Computed values

Compound  System  Theory  Remark  Result
wurtzite-type CoO(0001) surface with a bridging OH coverage of 5.7 nm⁻² (model of the native oxide of Co)  reaction C6H11O* + H* → C6H12O at a full inhibitor layer of 3-hexyne (bound by hexyne + H* → C6H11*; 2.8 per nm²), 1.40 nm² cell  optB88-vdW//r²SCAN+rVV10  r2SCAN+rVV10 missed its lab check on layers' densities and losses; the saddle may be that of another motion; this method nearly closes the oxide's gap  activation barrier 1.51 eV
hydroxylated (0001) surface of wurtzite ZnO with 5.6 bridging OH groups per nm²  tricarbonyl(2,3-dimethylbutadiene)ruthenium adsorbed, 1.08 nm² cell  HSE06-D3(BJ)//r²SCAN+rVV10  not checked against measurements; a lower, reacted state exists; the polar slab has an unscreened field  molecular adsorption energy (negative if bound) -0.87 eV
amorphous HfO2 with 6.7×10¹⁴ OH/cm²  reaction [C3H4F3S]* + HfCl4 → Cl* + [C3H4F3S]HfCl3 at a full inhibitor layer of CF3C2H4SH (bound by CF3C2H4SH + OH* → C3H4SF3* + H2O; 3.3 per nm²), less one molecule per cell,, 1.19 nm² cell, gas at 10 Pa  transition-state theory on optB88-vdW//r²SCAN+rVV10  not checked against measurements; from a constrained structure, not a true saddle; in the adsorbed product the ligand only bridges to the surface; one patch of a glass that a learned potential made; the constraint may raise the top; the products lie above the transition state; with estimated vibrations  log₁₀ of the net reaction rate per surface site (s⁻¹) at 150 °C, side reactions ignored -7.8; log₁₀ of the net reaction rate per surface site (s⁻¹) at 250 °C, side reactions ignored -2.8; log₁₀ of the net reaction rate per surface site (s⁻¹) at 350 °C, side reactions ignored -0.8
W(110) (clean surface)  HfCl4 adsorbed on a full inhibitor layer of butylsilane (bound by SiH3(nBu) → SiC4H11* + ½ H2; 4.7 per nm²), less one molecule per cell,, 1.48 nm² cell  r²SCAN+rVV10  not checked against measurements; the reference layer relaxed to a lower form  molecular adsorption energy (negative if bound) -0.65 eV
Cu(111) (clean surface)  reaction Mo(C6H6)2 → C12H11Mo* + H* (by C-H scission), 0.88 nm² cell  rev-vdW-DF2//r²SCAN+rVV10  not checked against measurements; a structure isn't fully relaxed  energy change from isolated reactants to adsorbed products, surface annealed -0.81 eV
TiN(111) terminated by a full O overlayer where the next N plane would sit, with one H per three O  reaction C5H13O3Si* + H2 → C5H14O3Si + H* at a full inhibitor layer of trimethoxy(propyl)silane (bound by Si(nPr)(OMe)3 + H* → SiC5H13O2* + CH4O; 1.8 per nm²), 1.62 nm² cell  r²SCAN+rVV10  -  dTS(H–O) of the bond formed in the reaction 1.48 Å; H-H distance at the transition state, for a bond that the reaction breaks 0.81 Å; O-Ti interatomic distance at the TS geometry (min. of 3 bonds broken in the reaction) 2.01 Å; longest oxygen–titanium distance in the transition state among the 3 such bonds broken in the reaction 3.20 Å; lower bound on ν_imag of the transition state 204 1/cm; zero-point correction to the TS energy referenced to the separated reactants 0.15 eV
Si0.5Ge0.5(100) with OH on each dimer's Si and H on its Ge, on alternate sides of the row  reaction Ru(tmm)(CO)3 → Ru(tmm)(CO)2* + CO (Ru(tmm)(CO)3 = tricarbonyl(trimethylenemethane)ruthenium), 1.22 nm² cell, gas at 10 Pa  transition-state theory on HSE06-D3(BJ)//r²SCAN+rVV10  r2SCAN+rVV10 missed its lab check on sticking probabilities; one random arrangement of the alloy; with estimated vibrations  decadic logarithm of the rate coefficient in s⁻¹ for reaction out of the adsorbed state at 250 °C -4.0
hydroxylated monoclinic ZrO2(-111), with 4.5 bridging OH per nm²  reaction O-H* + Ru(C6H6)(chd) → O-Ru(C6H6)(chd·H)* (Ru(C6H6)(chd) = (benzene)(1,3-cyclohexadiene)ruthenium), 1.33 nm² cell, gas at 10 Pa  transition-state theory on optB88-vdW//r²SCAN+rVV10  r2SCAN+rVV10 missed its lab check on sticking probabilities; a lower path may exist; the product can fall back, so it assumes a further step that takes 1 s; the saddle may be that of another motion; with estimated vibrations  log₁₀ of the net reaction rate per surface site (s⁻¹) at 150 °C, side reactions ignored -13.6; log₁₀ of the net reaction rate per surface site (s⁻¹) at 250 °C, side reactions ignored -13.9; log₁₀ of the net reaction rate per surface site (s⁻¹) at 350 °C, side reactions ignored -14.1; log₁₀ of the net reaction rate per surface site (s⁻¹) at 450 °C, side reactions ignored -14.2
amorphous SiO2 with 4.1 OH per nm²  Mo(CO)6 adsorbed on a full inhibitor layer of (dimethylamino)dimethyl(octyl)silane (bound by SiMe2(nOct)(NMe2) + H* → SiC10H23* + C2H7N; 2.8 per nm²), 1.45 nm² cell  transition-state theory on HSE06-D3(BJ)//r²SCAN+rVV10  not checked against measurements; one patch of a glass that a learned potential made; the slab has a lower form; with estimated vibrations  molecular desorption activation energy from the local Arrhenius slope at 250 °C 0.68 eV; common logarithm of k_des in s⁻¹ for the molecularly adsorbed species leaving intact at 150 °C 8.3; common logarithm of k_des in s⁻¹ for the molecularly adsorbed species leaving intact at 250 °C 9.9; common logarithm of k_des in s⁻¹ for the molecularly adsorbed species leaving intact at 350 °C 10.9
amorphous Al2O3 with 7.2×10¹⁴ OH/cm²  reaction [C5H7O2]* + Mo(NMe2)4 → NMe2* + [C5H7O2]Mo(NMe2)3* (Mo(NMe2)4 = tetrakis(dimethylamido)molybdenum) at a full inhibitor layer of acetylacetone (enol) (bound by Hacac + OH* → C5H7O2* + H2O; 3.6 per nm²), 1.11 nm² cell  rev-vdW-DF2//r²SCAN+rVV10  not checked against measurements; from a constrained structure, not a true saddle; one patch of a glass that a learned potential made; the slab has a lower form; the top may be a constrained point on the way into the layer  ETS relative to the separated reactants 2.21 eV
bare Ru(0001)  reaction C6H5S* + H2O → PhSH + OH* at a full inhibitor layer of benzenethiol (bound by PhSH → C6H5S* + ½ H2; 1.9 per nm²), 1.57 nm² cell, gas at 10 Pa  transition-state theory on r²SCAN+rVV10  this method missed its lab check on layers' densities and losses  log10 k in s⁻¹ for the product desorption step at 250 °C -11.3; decadic logarithm of the reaction probability per incident molecule at 250 °C -34.2
bare tetragonal W2N(001), β-Mo2N-type  reaction HfCl4 → HfCl3* + Cl*, 1.46 nm² cell  r²SCAN+rVV10  not checked against measurements; a structure isn't fully relaxed; the slab has a lower form  reaction energy with the products still adsorbed, referenced to the separated reactants -4.01 eV
Si(100)-(2×1), with one H on each dimer atom  reaction Si-H* + Mo(NtBu)2(NMe2)2 → Si-Mo(NtBu)2(NMe2)* + HNMe2 (Mo(NtBu)2(NMe2)2 = bis(tert-butylimido)bis(dimethylamido)molybdenum), 2.36 nm² cell, gas at 10 Pa  transition-state theory on rev-vdW-DF2//r²SCAN+rVV10  this method missed its lab check on sticking probabilities; a higher saddle may lie on the way  Arrhenius activation energy for reaction from the adsorbed state (250 °C) 0.50 eV; decadic logarithm of the rate coefficient in s⁻¹ for reaction out of the adsorbed state at 250 °C 8.5; decadic logarithm of the reaction probability per incident molecule at 250 °C -5.9
hydroxylated rutile SnO2(110) with terminal and bridging OH at 4.7 and 4.7 per nm² respectively  reaction O-[C3H9Si]* + MoO2Cl2 → O-MoO2Cl* + [C3H9Si]Cl at a full inhibitor layer of (dimethylamino)trimethylsilane (bound by SiMe3(NMe2) + H* → SiC3H9* + C2H7N; 2.3 per nm²), 1.29 nm² cell, gas at 10 Pa  transition-state theory on rev-vdW-DF2//r²SCAN+rVV10  not checked against measurements; an unconfirmed saddle; sensitive to the slab's thickness; with estimated vibrations  log₁₀ of the net reaction rate per surface site (s⁻¹) at 250 °C, side reactions ignored -20.9; log₁₀ of the net reaction rate per surface site (s⁻¹) at 400 °C, side reactions ignored -16.3; log₁₀ of the net reaction rate per surface site (s⁻¹) at 550 °C, side reactions ignored -13.3
bare NiSi(010) surface, indexed in Pnma with b as the shortest axis  reaction C4H9S* → C4H9* + S* at a full inhibitor layer of butanethiol (bound by BuSH → C4H9S* + H*; 4.4 per nm²), 1.13 nm² cell  rev-vdW-DF2//r²SCAN+rVV10  r2SCAN+rVV10 missed its lab check on layers' densities and losses; a lower path may exist; the slab has a lower form  activation barrier 0.52 eV
amorphous Si3N4 with 4.3×10¹⁴ cm⁻² NH2 and 4.3×10¹⁴ cm⁻² NH  reaction N-H* + Si(NCO)4 → N-Si(NCO)3* + HNCO, 1.16 nm² cell  ωB97M-V//r²SCAN+rVV10  r2SCAN+rVV10 missed its lab check on barriers; its edge-sharing tetrahedra may be unusually reactive; one patch of a glass that a learned potential made; the slab has a lower form  activation barrier relative to the adsorbed state 0.43 eV; ETS relative to the separated reactants -0.64 eV
bare Mo(110)  MoF6 adsorbed on a full inhibitor layer of (dimethylamino)trimethylsilane (bound by SiMe3(NMe2) → SiC5H14N* + ½ H2; 2.0 per nm²), less one molecule per cell,, 1.54 nm² cell  r²SCAN+rVV10  -  d_min(F_molecule–Mo_surface) 2.08 Å; precursor Mo height relative to the top of the undisturbed layer (highest heavy atom) -1.3 Å; Q_Bader(adsorbate) -1.66 e
a-MoO3 with 4.1 OH/nm² (Mo native oxide model)  reaction MoCl5 → MoCl4* + Cl* at a full inhibitor layer of butylphosphonic acid (bound by BuPO3H2 + OH* → PC4H10O3* + H2O; 3.4 per nm²), 1.46 nm² cell  r²SCAN+rVV10  not checked against measurements; a product has no bond to the surface, and might desorb; a surface atom is drawn up, over an unknown barrier; may be too low, as electrons probably enter the slab's coarsely sampled conduction band; one patch of a glass that a learned potential made  reaction energy with the products still adsorbed, referenced to the separated reactants -1.34 eV
clean distorted cubic-phase TaN(100)  reaction Si(nPr)(OMe)3 → C6H15O3Si* + H* (by C-H scission, with the H going to the surface's N; Si(nPr)(OMe)3 = trimethoxy(propyl)silane), 1.54 nm² cell, gas at 10 Pa  transition-state theory on optB88-vdW//r²SCAN+rVV10  r2SCAN+rVV10 missed its lab check on sticking probabilities; a structure isn't fully relaxed; its electronic state is in doubt; the ideal slab's distortion is peculiar to this cell; the product can fall back, so it assumes a further step that takes 1 s; with estimated vibrations  log₁₀ of the net reaction rate per surface site (s⁻¹) at 150 °C, side reactions ignored -7.8; log₁₀ of the net reaction rate per surface site (s⁻¹) at 250 °C, side reactions ignored -6.6; log₁₀ of the net reaction rate per surface site (s⁻¹) at 350 °C, side reactions ignored -5.8; log₁₀ of the net reaction rate per surface site (s⁻¹) at 450 °C, side reactions ignored -5.2
a-WO3 surface (4.1 OH nm⁻²) representing the native oxide of tungsten  reaction O-[C5H13O2Si]* + MoO2Cl2 → O-MoO2Cl* + [C5H13O2Si]Cl at a full inhibitor layer of trimethoxy(propyl)silane (bound by Si(nPr)(OMe)3 + H* → SiC5H13O2* + CH4O; 2.0 per nm²), 1.46 nm² cell, gas at 10 Pa  transition-state theory on HSE06-D3(BJ)//r²SCAN+rVV10  not checked against measurements; an unconfirmed saddle; one patch of a glass that a learned potential made; the separated products may be too high; with estimated vibrations  log₁₀ of the net reaction rate per surface site (s⁻¹) at 250 °C, side reactions ignored -11.3; log₁₀ of the net reaction rate per surface site (s⁻¹) at 400 °C, side reactions ignored -8.9; log₁₀ of the net reaction rate per surface site (s⁻¹) at 550 °C, side reactions ignored -7.4